First-principles data

TASK predicts that Au$_3$CuNi$_2$Sn$_6$ (space group P$\bar{3}$1c, #163) has a DOS near E$_F$ (about ±0.4 eV) of 0.357 states/eV per atom.